monoclinic HfO2, (S_O + C_O) complex; HSE06 (remark: the host may rearrange around C_O–S_O(+8); C_O–S_O(+8) may not be converged; C_O–S_O(+6) may not be converged; a level of C_O–S_O may be missing); charge-state transition level (8+/6+) referenced to the VBM 0.66 eV; charge-state transition level (8+/6+) under the CBM 5.03 eV
InPSZn (space group R3m), vanadium-for-Zn substitution; HSE06; charge-state transition level (1+/0) referenced to the VBM 0.61 eV; charge-state transition level (1+/0) under the CBM 1.08 eV
Ba2CaTe3 (space group P-3m1), N_Te, site 2d at 1/3 2/3 0.86; HSE06; charge-state transition level (2+/1+) referenced to the VBM 0.67 eV; charge-state transition level (2+/1+) under the CBM 1.51 eV; charge-state transition level (1+/0) referenced to the VBM 0.78 eV; charge-state transition level (1+/0) under the CBM 1.40 eV; charge-state transition level (0/1-) referenced to the VBM 1.13 eV; charge-state transition level (0/1-) under the CBM 1.05 eV
B4Mg (space group Pnma), Vac_B, site 8d at 0.13 0.06 0.44; r2SCAN with HSE06 band edges (remark: further charges may be stable); charge-state transition level (1-/2-) referenced to the VBM 0.41 eV; charge-state transition level (1-/2-) under the CBM 0.27 eV
CuGaSeTe (space group Cc), F_Se; r2SCAN+rVV10 with HSE06 band edges; charge-state transition level (1+/1-) referenced to the VBM 0.59 eV; charge-state transition level (1+/1-) under the CBM 0.77 eV
wurtzite OZn, (Vac_Zn + Vac_Zn) complex; r2SCAN (remark: the host may rearrange around v_Zn–v_Zn(0); the host may rearrange around v_Zn–v_Zn(-1)); charge-state transition level (0/1-) referenced to the VBM 0.23 eV
zinc-blende Si0.5Ge0.5, (Vac_Ge + B_Si) complex, an ordered alloy; HSE06 (remark: B_Si–v_Ge(+1) can rearrange into a lower defect; B_Si–v_Ge(0) can rearrange into a lower defect; at or just beyond a band edge in HSE06); charge-state transition level (1+/0) referenced to the VBM 0.01 eV; charge-state transition level (1+/0) under the CBM 1.09 eV
CuZn2GaS4 (space group I-42m), Zn on Ga's site; r2SCAN with HSE06 band edges; charge-state transition level (0/1-) referenced to the VBM 0.13 eV; charge-state transition level (0/1-) under the CBM 2.50 eV